Crystal & System & Method & Remark & Result \\
\hline
gas-phase oxidative addition Pt(CH3)2(cod) + H2S → PtH(CH3)2(cod)(SH) & cod: 1,5-cyclooctadiene & ωB97X-D3(BJ) & - & entropy of the singlet transition state relative to the separated reactants at 298 K and 1 bar -152.1 J/(mol K); zero-point energy correction to the activation enthalpy from separated reactants (singlet pathway) 4.3 kJ/mol \\
MoBr$_4$ + N$_2$O → MoOBr$_4$ + N$_2$ (O transfer, gas phase) & - & ωB97X-D3(BJ) & spin-contaminated & entropy of the singlet transition state relative to the separated reactants at 298 K and 1 bar -144.1 J/(mol K); zero-point energy correction to the activation enthalpy from separated reactants (singlet pathway) -5.4 kJ/mol \\
vapor-phase ligand metathesis of IrCl(CO)$_3$ with Al(C$_2$H$_5$)$_3$ giving Ir(C$_2$H$_5$)(CO)$_3$ and Al(C$_2$H$_5$)$_2$Cl & - & ωB97X-D3(BJ) & - & entropy of the singlet transition state relative to the separated reactants at 298 K and 1 bar -220.6 J/(mol K); zero-point energy correction to the activation enthalpy from separated reactants (singlet pathway) 9.6 kJ/mol \\
the gas-phase protolysis RuCl3F + HF → RuCl2F2 + HCl & - & ωB97X-D3(BJ) & a ground state's spin is unsure & activation entropy at 298 K and 1 bar (from separated reactants, quintet path) -131.7 J/(mol K); zero-point contribution to the activation enthalpy (from separated reactants, quintet path) -3.9 kJ/mol \\
protonolysis reaction ReF$_6$(g) + HI(g) → ReF$_5$I(g) + HF(g) & - & ωB97X-D3(BJ) & - & entropy of the doublet transition state relative to the separated reactants at 298 K and 1 bar -141.6 J/(mol K); change in zero-point energy on going from the free reactants to the doublet transition state 4.1 kJ/mol \\
the gas-phase protolysis SiCl(CH3)(NH2)2 + NH3 → SiCl(NH2)3 + CH4 & - & ωB97X-D3(BJ) & - & entropy of the singlet transition state relative to the separated reactants at 298 K and 1 bar -175.9 J/(mol K); zero-point energy correction to the activation enthalpy from separated reactants (singlet pathway) 1.5 kJ/mol \\
protolysis of V(N(CH$_3$)$_2$)4 by HCOOH in the gas phase, giving V(N(CH$_3$)$_2$)3(HCOO) and HN(CH$_3$)$_2$ & - & ωB97X-D3(BJ) & - & entropy of the doublet transition state relative to the separated reactants at 298 K and 1 bar -191.4 J/(mol K); change in zero-point energy on going from the free reactants to the doublet transition state 3.6 kJ/mol \\
the gas-phase ligand exchange RuOF4 + SiH2Cl2 → RuH(O)F3 + SiHCl2F & - & ωB97X-D3(BJ) & - & entropy of the singlet transition state relative to the separated reactants at 298 K and 1 bar -168.4 J/(mol K); zero-point energy correction to the activation enthalpy from separated reactants (singlet pathway) 4.2 kJ/mol \\
protonolysis reaction MoO$_2$Cl$_2$(g) + PH$_3$(g) → MoO$_2$(PH$_2$)Cl(g) + HCl(g) & - & ωB97X-D3(BJ) & - & entropy of the singlet transition state relative to the separated reactants at 298 K and 1 bar -141.1 J/(mol K); zero-point energy correction to the activation enthalpy from separated reactants (singlet pathway) -2.7 kJ/mol \\
Sc(N(CH$_3$)$_2$)3(g) + OH(g) → Sc(CH$_3$NCH$_2$)(N(CH$_3$)$_2$)2(g) + H$_2$O(g) & - & ωB97X-D3(BJ) & - & entropy of the doublet transition state relative to the separated reactants at 298 K and 1 bar -134.6 J/(mol K); change in zero-point energy on going from the free reactants to the doublet transition state -3.7 kJ/mol \\
the gas-phase addition WOF4 + H2S → W(OH)(SH)F4 & - & ωB97X-D3(BJ) & - & entropy of the singlet transition state relative to the separated reactants at 298 K and 1 bar -143.7 J/(mol K); zero-point energy correction to the activation enthalpy from separated reactants (singlet pathway) 0.0 kJ/mol \\
vapor-phase ligand metathesis of Co(CH$_2$CHCH$_2$)(CO)$_3$ with SiH(CH$_3$)$_3$ giving CoH(CO)$_3$ and Si(CH$_2$CHCH$_2$)(CH$_3$)$_3$ & - & ωB97X-D3(BJ) & - & entropy of the singlet transition state relative to the separated reactants at 298 K and 1 bar -182.5 J/(mol K); zero-point energy correction to the activation enthalpy from separated reactants (singlet pathway) 3.1 kJ/mol \\
vapor-phase ligand metathesis of SiHI$_2$CH$_2$CH$_3$ with Zn(C$_2$H$_5$)$_2$ giving SiI$_2$(CH$_2$CH$_3$)$_2$ and ZnH(C$_2$H$_5$) & - & ωB97X-D3(BJ) & - & entropy of the singlet transition state relative to the separated reactants at 298 K and 1 bar -206.2 J/(mol K); zero-point energy correction to the activation enthalpy from separated reactants (singlet pathway) 4.7 kJ/mol \\
RuH(PF$_3$)$_4$ + CH$_4$ abstraction channel of the gas-phase RuH$_2$(PF$_3$)$_4$ + CH$_3$ reaction & - & ωB97X-D3(BJ) & - & entropy of the doublet transition state relative to the separated reactants at 298 K and 1 bar -125.8 J/(mol K); change in zero-point energy on going from the free reactants to the doublet transition state 3.4 kJ/mol \\
protonolysis reaction InCl$_3$(g) + HBr(g) → InBrCl$_2$(g) + HCl(g) & - & ωB97X-D3(BJ) & - & entropy of the singlet transition state relative to the separated reactants at 298 K and 1 bar -139.0 J/(mol K); zero-point energy correction to the activation enthalpy from separated reactants (singlet pathway) -2.3 kJ/mol \\
gas-phase OA reaction Rh(hfac)(CO)$_2$ + Si$_2$H$_6$ ⟶ Rh(SiH$_3$)$_2$(hfac)(CO)$_2$ & hfac: hexafluoroacetylacetonate & ωB97X-D3(BJ) & - & entropy of the singlet transition state relative to the separated reactants at 298 K and 1 bar -168.7 J/(mol K); zero-point energy correction to the activation enthalpy from separated reactants (singlet pathway) 4.1 kJ/mol \\
gas-phase ligand exchange MoCp2Cl2 + Al(CH3)3 → Mo(CH3)Cp2Cl + Al(CH3)2Cl & - & ωB97X-D3(BJ) & spin-contaminated & entropy of the singlet transition state relative to the separated reactants at 298 K and 1 bar -184.3 J/(mol K); zero-point energy correction to the activation enthalpy from separated reactants (singlet pathway) 1.5 kJ/mol \\
formation of IrH$_2$(CH$_3$O)(PF$_3$)$_3$ from IrH(PF$_3$)$_3$ and CH$_3$OH by gas-phase oxidative addition & - & ωB97X-D3(BJ) & - & entropy of the singlet transition state relative to the separated reactants at 298 K and 1 bar -181.7 J/(mol K); zero-point energy correction to the activation enthalpy from separated reactants (singlet pathway) -4.8 kJ/mol \\
formation of RuH$_2$(SiH$_3$)$_2$(PF$_3$)$_3$ from RuH$_2$(PF$_3$)$_3$ and Si$_2$H$_6$ by gas-phase oxidative addition & - & ωB97X-D3(BJ) & - & entropy of the singlet transition state relative to the separated reactants at 298 K and 1 bar -180.5 J/(mol K); zero-point energy correction to the activation enthalpy from separated reactants (singlet pathway) 6.9 kJ/mol \\
vapor-phase ligand metathesis of VOCl$_3$ with SiH$_2$I$_2$ giving VOCl$_2$I and SiH$_2$ClI & - & ωB97X-D3(BJ) & - & entropy of the singlet transition state relative to the separated reactants at 298 K and 1 bar -181.7 J/(mol K); zero-point energy correction to the activation enthalpy from separated reactants (singlet pathway) 3.1 kJ/mol \\
gas-phase abstraction Rh(EtCp)(CO)2 + NH$_2$ → Rh(cyclo[C(CH$_2$CH$_2$)CHCHCHCH])(CO)$_2$ + NH$_3$ & - & ωB97X-D3(BJ) & - & entropy of the doublet transition state relative to the separated reactants at 298 K and 1 bar -150.6 J/(mol K); change in zero-point energy on going from the free reactants to the doublet transition state -1.6 kJ/mol \\
gas-phase abstraction Mo(PhMe)2 + CH3 → Mo(cyclo[C(CH2)CHCHCHCHCH])(PhMe) + CH4 & - & ωB97X-D3(BJ) & - & entropy of the doublet transition state relative to the separated reactants at 298 K and 1 bar -135.1 J/(mol K); change in zero-point energy on going from the free reactants to the doublet transition state -2.1 kJ/mol \\